compound  symmetry  theory  directional harmonic mean hole mass ⟨1/m_h*⟩⁻¹ [m_e]
MgO₄Sn₃  No. 99  DFT-r2SCAN  0.936